Calculated properties

crystal  symmetry  theory  volume [Å³ per atom]
orthorhombic Ba3Au8  No. 71  r2SCAN  26.8
rhombohedral Cs2KAu3As2  No. 166  r2SCAN+rVV10  31.6